First-principles data

According to rev-vdW-DF2, RuSrGe₃ (No. 194) has a calculated electronic band gap of 0.00 eV.
At the HSE06 hybrid DFT level, a Mn_Cd center (site 4 of 5) in HgCd₅Te₆ (No. 1) (substituted fraction x = 1/10) shows a substitution energy of -0.24 eV.
At the HSE06 hybrid DFT level, Al₅NiPd₄ (No. 123) shows a calculated electronic band gap of 0.00 eV.
At the SevenNet-0 (machine-learned potential) level, a neutral V_In center (site 5 of 6) in AlIn₆As₂Sb₅ (No. 8) (42 atoms per supercell, pure elements as reference) shows a ΔEf of 1.76 eV.
According to r2SCAN meta-GGA, a neutral V_N center in Ti₆CN (No. 163) (48 atoms per supercell, pure elements as reference) has a ΔEf of 4.53 eV.
According to vdW-DF-C09, MnCO₃ (001) (No. 13) (slab thickness = 11.6 Å) (remark: not the ground state) has a net magnetization of 1.00 Bohr magnetons per atom.
According to HISS, a Bi_Si center in A15 Nb₃Si (No. 223) (doped with 6.25% bismuth) has a near-Fermi-level density of states (DOS, window half-width ≈ 0.4 eV) of 0.729 states/eV per atom.
At the r²SCAN+rVV10 level, Ni₅Fe₂ (001) (No. 15) (slab thickness = 12.7 Å) shows a near-Fermi-level density of states (DOS, window half-width ≈ 0.2 eV) of 0.892 states/eV per atom, a spin polarization near the Fermi level of -66.67 % and a largest atomic spin magnetic moment of 3.303 Bohr magnetons.